Computed values

- Ga2BAs3 (space group I-4m2), (1 0 0) surface, 7.5 Å film: HISS ionization potential 5.2 eV
- Mg2C3 (space group C2/m), (010) surface, 14.0 Å film: N12 ionization potential 3.9 eV
- CaI2 (calcium iodide) (space group R-3m), nanosheet, 2 layers: r2SCAN+rVV10 ionization potential 7.1 eV
- η-uranium trioxide, (1 0 0) surface, 13.0 Å film: N12 ionization potential 6.9 eV